Computed values

Ir6Cu3MgZn2 (space group Cmm2) | vdW-DF-cx (remark: doubtful: it includes the strain energy of another functional's geometry) | Ir2CuZn–Ir2CuMg mixing energy (P4mm endmembers as reference): -6.909 meV atom⁻¹